Simulation summary

When BaAgAuSiTe$_4$ (C2, monoclinic) is calculated with r2SCAN+rVV10 (remark: elastically unstable), the elastic constant (C46) is -7.7 GPa. When BaBiO3 (C2/m) is calculated with r²SCAN, the elastic constant (C46) is 3.5 GPa. When La$_2$Bi$_7$O$_{14}$ (P1, triclinic) is calculated with r2SCAN+rVV10, the elastic constant (C45) is 2.0 GPa, the elastic constant (C46) is 0.7 GPa and the elastic constant (C56) is -3.5 GPa. We ran r2SCAN+rVV10 on neptunium triiodide (NpI$_3$) (Cmcm, orthorhombic) and found that its elastic constant (C11) is 51.6 GPa, its elastic constant (C12) is 11.8 GPa, its elastic constant (C13) is 18.8 GPa, its elastic constant (C22) is 23.7 GPa, its elastic constant (C23) is 7.9 GPa and its elastic constant (C33) is 54.7 GPa. When Ca$_2$Ir$_2$Sn (Immm, orthorhombic) is calculated with r²SCAN, the elastic constant (C11) is 180 GPa, the elastic constant (C12) is 97.5 GPa, the elastic constant (C13) is 61.7 GPa, the elastic constant (C22) is 226 GPa, the elastic constant (C23) is 32.8 GPa and the elastic constant (C33) is 119 GPa. When CrSb(SeO3)4 (P21/c) is calculated with r2SCAN+U, the elastic constant (C44) is 51.4 GPa, the elastic constant (C55) is 51.1 GPa, the elastic constant (C66) is 49.1 GPa, the elastic constant (C15) is 0.1 GPa, the elastic constant (C25) is -2.8 GPa and the elastic constant (C35) is 2.0 GPa. When BaW2O6 (C2/m) is calculated with r2SCAN+U, the elastic constant (C44) is 32.1 GPa, the elastic constant (C55) is 30.8 GPa, the elastic constant (C66) is 44.7 GPa, the elastic constant (C15) is -15.9 GPa, the elastic constant (C25) is 10.7 GPa and the elastic constant (C35) is 1.4 GPa. We ran r²SCAN on Ba3Zn6Si4TeO20 (C2/m) and found that its elastic constant (C44) is 53.2 GPa, its elastic constant (C55) is 54.2 GPa, its elastic constant (C66) is 40.8 GPa, its elastic constant (C15) is 6.7 GPa, its elastic constant (C25) is 3.9 GPa and its elastic constant (C35) is -4.1 GPa. We ran r²SCAN on Sc$_4$TaIr$_5$ (P4/mmm, tetragonal) (remark: elastically unstable) and found that its elastic constant (C11) is 153 GPa, its elastic constant (C12) is 261 GPa, its elastic constant (C13) is 142 GPa, its elastic constant (C33) is 271 GPa, its elastic constant (C44) is 80.9 GPa and its elastic constant (C66) is 85.8 GPa. When MnCr2HfS6 (R3) is calculated with r²SCAN, the elastic constant (C15) is -0.4 GPa. When SrCa$_2$GeO (P4/mmm, tetragonal) is calculated with r²SCAN, the elastic constant (C11) is 123 GPa, the elastic constant (C12) is 33.8 GPa, the elastic constant (C13) is 21.2 GPa, the elastic constant (C33) is 136 GPa, the elastic constant (C44) is 43.0 GPa and the elastic constant (C66) is 60.2 GPa. We ran r2SCAN+rVV10 on W$_2$Te$_3$Se (P$\bar{6}$m2, hexagonal) and found that its elastic constant (C11) is 155 GPa, its elastic constant (C12) is 29.0 GPa, its elastic constant (C13) is 11.3 GPa, its elastic constant (C33) is 45.9 GPa and its elastic constant (C44) is 18.2 GPa.